Computed values

α-cristobalite SiO2(101) with 4.9 single silanols per nm², Sb atom (in HIOSb; bonded to O and I, and to O of the surface) of the adsorbed product of the step O-SbI2* + H2O → O-SbI(OH)* + HI (earlier: SbI3 binds at O-H and loses I as HI), coverage 0.61 per nm²
functional: PBEsol ΔSCF on r2SCAN+rVV10 geometries
remark: its lab check passed, but had no case like this; its calibration, in a metal, may not carry over; the product may have lower forms; less sure, as electrons probably drifted into a level that the hole pulls down
Sb 3d5/2 BE (vs. E_vac of the adsorbate-free surface, one-point calibration to experiment): 536.73 eV